DFT results

Within HSE06, Cr2GeS5SeV (P1, #1) is found to have a highest spin moment of any atom of 2.985 μB. CuPtTaZn (110) (F-43m, #216) (d_slab = 8.7 Å) was studied in r2SCAN, where its workfunction equals 4.5 eV. CdZnS2 (I-42d) was studied in Stillinger-Weber (force field), where its single-crystal elastic constant C44 equals 38.69 GPa, its ν_VRH equals 0.295, its isotropic aggregate V_P equals 5.090 km s⁻¹, its polycrystalline transverse sound velocity equals 2.743 km s⁻¹ and its Debye temperature from elastic constants equals 324.3 K. ScZn2Ga2 (I4/mmm) was studied in OFR2, where its calculated E_gap equals 0.0 eV. Within PBEsol, a neutral vacancy on the Mg sublattice (V_Mg) in ordered LiMg0.5Zn0.5N (R3m, #160) (24-atom supercell, elemental reference states) is found to have a ΔE_f of 4.1 eV. Within HSE06, the (110) surface of Mo5Ir4Rh (P4/mmm) (7.7 Å film) is found to have a calculated E_gap of 0.0 eV. Within r²SCAN-L, a Nb substitutional on Ti (Nb_Ti) in AuCo4Ti (F-43m, #216) (1 of 4 replaced) (remark: doubtful: it includes the strain energy of another functional's geometry) is found to have a substitutional energy of 0.5 eV. Within PBEsol, CGaTi3 (C2/m, #12) (remark: without LO-TO splitting) is found to have a maximum zone-center phonon frequency (no LO-TO splitting) of 654 cm⁻¹. A neutral Nb vacancy (site 2 of 3) in Nb10Si6C (P-31m) (34-atom cell, from the pure elements) was studied in rMS-RPBEl (remark: doubtful: it includes the strain energy of another functional's geometry), where its ΔE_f equals 1.9 eV. S2Sc2Se (Immm, #71) was studied in r²SCAN+SOC, where its m_e* equals 0.49 m_e. Mg substituting for Na in NaLi2CrO4 (I-42m) (1 in 4) was studied in PBEsol, where its substitutional energy equals -0.7 eV. A Ge substitutional on P (Ge_P) (site 2 of 4) in AlIn5P4Sb2 (P1, #1) (1 of 8 replaced) was studied in r²SCAN+SOC, where its calculated E_LUMO − E_HOMO equals 0.000 eV. The (110) surface of Ba5Ga (P4/mmm) (5.8 Å film) was studied in r²SCAN+SOC, where its workfunction equals 2.3 eV. Within PBEsol+D3, ordered In0.8Ga0.2P0.8As0.2 (100) (I-4m2, #119) (d_slab = 8.2 Å) is found to have an ionization potential of 5.0 eV. Ru5Si4Ta (110) (P4/mmm, #123) (d_slab = 8.2 Å) was studied in r²SCAN+D3(BJ)-ATM+SOC (remark: doubtful: it includes the strain energy of another functional's geometry), where its surface energy per unit area equals 2.4 J/m². Within SCAN+rVV10, a neutral native Ni interstitial (Ni_i) in AgLa2Ni4P3 (P-4m2, #115) (30-atom supercell, elemental reference states) (remark: doubtful: it includes the strain energy of another functional's geometry) is found to have a ΔE_f of 0.9 eV. Within PBEsol, AgPdS4V2 (11-20) (P-3m1, #164) (d_slab = 6.2 Å) is found to have a workfunction of 4.7 eV. Ag substituting for Al in NbRu2Al (Fm-3m) (12.5% Ag) was studied in r2SCAN, where its unit cell dimension a equals 6.167 angstrom, its mean dopant–neighbour distance over the 8 closest atoms equals 2.743 angstrom and its volumetric strain based on volume per atom equals 0.610 %. Within r2SCAN, Al3IrPd2Y3 (P31m, #157) is found to have a unit cell dimension a of 7.036 angstrom and a cell length c of 4.133 angstrom. CuNi4Se8 (F-43m, #216) was studied in r²SCAN+rVV10, where its electronic density of states near the Fermi level (within about 0.4 eV) equals 0.552 states/eV per atom. Within HSE06, a (010) film of BeS2Zn (slab thickness ca. 7 Å, Miller indices {110} in the underlying cubic lattice, Te substitution at the outermost S positions) is found to have a calculated E_g^dir of 2.932 eV. A sheet of SSn (Cmc21, #36) (1L) was studied in rVV10, where its E_vac − E_CBM equals 3.2 eV. In the lab, SSn (Pnma) shows an electron affinity of 3.65 eV (single crystal, 300 K, XPS and IPES). Within r2SCAN, Na5O4Ru (C2/m, #12) is found to have an average volume per atom of 14 Å³/atom. Within TASK, BaMnO6SrZr (F-43m, #216) (remark: not the ground state; doubtful) is found to have a m_e* of 0.40 m_e.